Simulation summary

| compound | symmetry | system | theory | remark | result |
|---|---|---|---|---|---|
| hexagonal CuFeP | P-62m | - | GGA-PBE | - | mass density 6.938 g/cm3; average nearest-neighbor distance 2.304 angstrom; a-axis length 6.003 angstrom; unit-cell parameter c 3.460 angstrom; ⟨dNN⟩ (Fe site, 11-fold coordination) 2.612 angstrom |
| tetragonal ordered Zr0.25Hf0.75O2 | I-42d | - | MS2 | - | average electron effective mass 0.64 m₀ |
| orthorhombic AsIn4P2Sb | Pmm2 | uniaxial strain ∥ [010]: +2.25%, transverse dimensions constant | GFN1-xTB (tight binding) | - | strain energy per atom 3.747 meV per atom; longitudinal stress in uniaxial tension (+) or compression (−) 1.863 GPa |
| HfZrGe2O8 | I-4m2 | - | GGA-PBEsol | - | volume per atom 11.7 Å3/atom |
| Sn2SiGeSe8 | Imm2 | - | GGA-PBE | doubtful: it includes the strain energy of another functional's geometry | formation enthalpy -0.04 eV/atom |
| Zn6S2Se3Te | P3m1 | +1.5% shear strain between [0001] and [1-100] | HSE06@PBE | - | computed band gap 1.17 eV |
| tetragonal CHf3N3Ti | P4mm | - | r²SCAN | - | a-axis length 3.179 angstrom; unit-cell parameter c 8.966 angstrom; mass density 11.68 g/cm3; average nearest-neighbor distance 2.181 angstrom |
| tin disulfide | - | ultrathin sheet | HSE | - | computed minimum direct energy gap 2.040 eV |